Calculated properties

glassy La2Si2O7, reaction Si-O + CH3OH → Si-OCH3 + H-O of one molecule with one Si-O bond, lowest found in a search over such bonds by r2SCAN on r2SCAN+rVV10 geometries (remark: the same calculation in r2SCAN+rVV10 missed its lab check on reaction energies; a learned potential made the glass; the search is unsure in glasses with a metal; includes a lasting rearrangement of the glass) -> ΔE_rxn (vs. free molecule + empty glass, negative = favourable) -0.34 eV
zinc-blende SiGe [F-43m], interstitial W, an ordered alloy, charge +1, spin 1/2, about C3v symmetry, nucleus: W with 4 Si at 2.44 to 2.52 Å and 6 Ge at 2.79 to 2.87 Å, part of the defect and with the most spin by HSE06 (remark: transition-metal guests' couplings missed their lab check; sensitive to the k-mesh; much of the isotropic part may be the PAW potential's error; the PAW potential made test molecules' isotropic parts too large; rough, as it's sensitive to the k-mesh; the orbital term is left out, and may be large; the isotropic part lacks core polarization; in a test radical the isotropic part was over 25% off the all-electron value) -> isotropic hyperfine parameter a for ¹⁸³W -35.8 MHz
reaction Zr(CH3O)(MeCp)2* → Zr(MeCp)2* + CH3O* on Si-terminated ZrSi2(021) (axes c < a < b) by optB88-vdW//rev-vdW-DF2 (remark: the same calculation in rev-vdW-DF2 missed its lab check; the barrier may be far too high, as the top wasn't joined to the reactant; no saddle, as the path falls straight to the products) -> maximum energy along the proposed reaction path, relative to the adsorbed reactant 0.90 eV
beta-silicon nitride [#176], Si_{N}–C_{N} center, charge -1, spin 1/2, on the N site with 3 Si at a mean 1.73 Å and the N site with 3 Si at a mean 1.73 Å, about C1 symmetry, nucleus: Si with 1 C at 1.95 Å and 3 Si at 2.11 to 2.19 Å, part of the defect, 2.11 Å from the atom with the most spin by PBEsol on HSE06 geometries (remark: this charge is never the stable one) -> site spin magnetisation (Voronoi-cell integration) 0.152 electrons